DFT results

formula & case & theory & remark & ground-state Ga partial charge from intrinsic atomic orbitals [e] \\
\hline
pseudomorphic Al$_{0.25}$Ga$_{0.75}$N/GaN(0001) & Ga atom (bonded to 1 H at 1.84 Å and 4 N at 1.98 to 2.04 Å; bonded to the added H; 4.2 Å into the Al0.25Ga0.75N from the interface at the Ga face (0001) of GaN) at interstitial H (charge -1; 4.8 Å into the Al0.25Ga0.75N from the interface at the Ga face (0001) of GaN) in a stack & HSE06 & one small model of the interface; the alloy is an ordered stand-in & 0.82 \\